* TiZrBa2O6 (space group Pmm2, #25), under 6 GPa: PBEsol volume 13.3 Å³ per atom
* In2GaAlO4 (space group P-3m1): SevenNet-l3i5 (machine-learned potential) shear modulus (Hill average) 59.42 GPa, Young's modulus (Hill average) 151.6 GPa, elastic constant C11 217.9 GPa, elastic constant C12 83.99 GPa, elastic constant C13 0.40 GPa, elastic constant C33 421.0 GPa
* hexagonal close-packed platinum: PBE mean Fermi velocity 3.439 10⁵ m/s
* InCu2ScO4 (space group P-3m1, #164): HSEsol calculated band gap 1.90 eV
* CsCl-type MnNi, under 10 GPa: PBEsol lattice constant a 2.821 Å, density 8.408 g/cm³, mean distance to the nearest neighbour 2.443 Å [experiment: MnNi (β, cubic, Pm-3m) at ambient pressure: a = 2.97 Å (powder, precipitate isolated from aged Fe-Ni-Mn martensite, X-ray diffraction)]
* Co3MoGeSi3 (space group R3, #146), under 6 GPa: PBEsol volume 11.7 Å³ per atom
* CrW2N3 (space group P-6m2, #187): PBE (remark: not the ground state) resistivity times mean free path, ρλ (in the basal plane) 10.57 10⁻¹⁶ Ω m², resistivity times mean free path, ρλ (along c) 9.870 10⁻¹⁶ Ω m²
* BiScY2O6 (space group R3, #146): PBEsol density 6.233 g/cm³, mean distance to the nearest neighbour 2.171 Å, lattice constant a 5.713 Å, lattice constant c 14.92 Å, mean distance from the Y site to its 6 nearest neighbours 2.274 Å